First-principles data

- thortveitite-type Sc2Ge2O7: HSE03 calculated band gap Eg 6.07 eV